* Pd3TlH (Pm-3m), r2SCAN structure: r2SCAN + spin-orbit coupling + Boltzmann transport with a constant mean free path (remark: the same calculation in r2SCAN missed its lab check; the mean Hall coefficient's sign depends on the scattering that is assumed) initial slope dρ_H/dB of the ordinary Hall resistivity at 295 K (negative if electron-like) 3.27 ×10⁻¹⁰ m³/C
* ZrAu4 (Pnma), r2SCAN structure, axes b < a < c: r2SCAN + spin-orbit coupling + Boltzmann transport with a constant relaxation time (remark: the same calculation in r2SCAN missed its lab check on Hall coefficients for a constant mean free path) normal Hall coefficient at 295 K (low field along a, negative for n-type conduction) -6.55 ×10⁻¹⁰ m³/C, ordinary Hall effect (OHE) coefficient in a weak b-axis magnetic field at 295 K (negative for electrons) -10.6 ×10⁻¹⁰ m³/C, low-field ordinary Hall coefficient R_H at 295 K for B ∥ c -4.50 ×10⁻¹⁰ m³/C, direction-averaged initial slope dρ_H/dB of the ordinary Hall resistivity at 295 K (negative if electron-like) -7.21 ×10⁻¹⁰ m³/C
* lithium barium silicide Li2BaSi (Pmmn), r2SCAN structure, axes a < c < b: HSE06 + Boltzmann transport with a constant relaxation time (remark: the same calculation in r2SCAN missed its lab check on Hall coefficients for a constant mean free path; its Fermi surface is small, so slight doping could change this greatly; the mean Hall coefficient's sign depends on the scattering that is assumed; so anisotropic that a polycrystal's value can lie far from the mean) normal Hall coefficient at 295 K (low field along a, negative for n-type conduction) -219 ×10⁻¹⁰ m³/C, ordinary Hall effect (OHE) coefficient in a weak b-axis magnetic field at 295 K (negative for electrons) -288 ×10⁻¹⁰ m³/C, low-field ordinary Hall coefficient R_H at 295 K for B ∥ c 561 ×10⁻¹⁰ m³/C, direction-averaged initial slope dρ_H/dB of the ordinary Hall resistivity at 295 K (negative if electron-like) 18.0 ×10⁻¹⁰ m³/C
* molybdenum platinum nitride Mo3Pt2N (P4132), r2SCAN structure: PBEsol + Boltzmann transport with a constant relaxation time (remark: the same calculation in r2SCAN missed its lab check on Hall coefficients for a constant mean free path) initial slope dρ_H/dB of the ordinary Hall resistivity at 295 K (negative if electron-like) -19.3 ×10⁻¹⁰ m³/C
* intermetallic OsAl (Pm-3m), r2SCAN structure: PBEsol + Boltzmann transport with a constant mean free path (remark: the same calculation in r2SCAN missed its lab check) initial slope dρ_H/dB of the ordinary Hall resistivity at 295 K (negative if electron-like) 1.30 ×10⁻¹⁰ m³/C
* intermetallic CsK2 (P63/mmc), r2SCAN structure: HSE06 + Boltzmann transport with a constant relaxation time (remark: the same calculation in r2SCAN missed its lab check on Hall coefficients for a constant mean free path) normal Hall coefficient at 295 K (low field along a, negative for n-type conduction) -10.3 ×10⁻¹⁰ m³/C, low-field ordinary Hall coefficient R_H at 295 K for B ∥ c -5.12 ×10⁻¹⁰ m³/C, direction-averaged initial slope dρ_H/dB of the ordinary Hall resistivity at 295 K (negative if electron-like) -8.57 ×10⁻¹⁰ m³/C
* intermetallic Rh2Ga9 (P21/c), r2SCAN structure, axes b < a < c: r2SCAN + spin-orbit coupling + Boltzmann transport with a constant mean free path (remark: the same calculation in r2SCAN missed its lab check) direction-averaged initial slope dρ_H/dB of the ordinary Hall resistivity at 295 K (negative if electron-like) 1.46 ×10⁻¹⁰ m³/C
* LaMo6S8 (R-3), r2SCAN structure: LAK + Boltzmann transport with a constant mean free path (remark: the same calculation in r2SCAN missed its lab check; so anisotropic that a polycrystal's value can lie far from the mean) normal Hall coefficient at 295 K (low field along a, negative for n-type conduction) 8.76 ×10⁻¹⁰ m³/C, low-field ordinary Hall coefficient R_H at 295 K for B ∥ c 27.1 ×10⁻¹⁰ m³/C, direction-averaged initial slope dρ_H/dB of the ordinary Hall resistivity at 295 K (negative if electron-like) 14.9 ×10⁻¹⁰ m³/C
* intermetallic PtSn4 (Ccce), r2SCAN structure, axes c < a < b: LAK + Boltzmann transport with a constant mean free path (remark: the same calculation in r2SCAN missed its lab check; a component's sign depends on the scattering that is assumed) normal Hall coefficient at 295 K (low field along a, negative for n-type conduction) -3.03 ×10⁻¹⁰ m³/C, ordinary Hall effect (OHE) coefficient in a weak b-axis magnetic field at 295 K (negative for electrons) 12.3 ×10⁻¹⁰ m³/C, low-field ordinary Hall coefficient R_H at 295 K for B ∥ c 6.73 ×10⁻¹⁰ m³/C, direction-averaged initial slope dρ_H/dB of the ordinary Hall resistivity at 295 K (negative if electron-like) 5.33 ×10⁻¹⁰ m³/C
* nickel palladium telluride NiPdTe (Pnma), r2SCAN structure, axes b < c < a: HSE06 + Boltzmann transport with a constant relaxation time (remark: the same calculation in r2SCAN missed its lab check on Hall coefficients for a constant mean free path) normal Hall coefficient at 295 K (low field along a, negative for n-type conduction) -0.192 ×10⁻¹⁰ m³/C, ordinary Hall effect (OHE) coefficient in a weak b-axis magnetic field at 295 K (negative for electrons) -5.22 ×10⁻¹⁰ m³/C, low-field ordinary Hall coefficient R_H at 295 K for B ∥ c 4.54 ×10⁻¹⁰ m³/C, direction-averaged initial slope dρ_H/dB of the ordinary Hall resistivity at 295 K (negative if electron-like) -0.288 ×10⁻¹⁰ m³/C
* hafnium aluminum nitride Hf3AlN (Cmcm), r2SCAN structure, axes a < c < b: LAK + Boltzmann transport with a constant mean free path (remark: the same calculation in r2SCAN missed its lab check; so anisotropic that a polycrystal's value can lie far from the mean) normal Hall coefficient at 295 K (low field along a, negative for n-type conduction) 15.6 ×10⁻¹⁰ m³/C, ordinary Hall effect (OHE) coefficient in a weak b-axis magnetic field at 295 K (negative for electrons) 0.817 ×10⁻¹⁰ m³/C, low-field ordinary Hall coefficient R_H at 295 K for B ∥ c -1.44 ×10⁻¹⁰ m³/C, direction-averaged initial slope dρ_H/dB of the ordinary Hall resistivity at 295 K (negative if electron-like) 4.99 ×10⁻¹⁰ m³/C
* ZrNiGa (P-62m), r2SCAN structure: HSE06 + Boltzmann transport with a constant relaxation time (remark: the same calculation in r2SCAN missed its lab check on Hall coefficients for a constant mean free path; so anisotropic that a polycrystal's value can lie far from the mean; numerically unsure, as it hardly conducts in one direction) normal Hall coefficient at 295 K (low field along a, negative for n-type conduction) -1.36 ×10⁻¹⁰ m³/C, low-field ordinary Hall coefficient R_H at 295 K for B ∥ c 27.3 ×10⁻¹⁰ m³/C, direction-averaged initial slope dρ_H/dB of the ordinary Hall resistivity at 295 K (negative if electron-like) 8.18 ×10⁻¹⁰ m³/C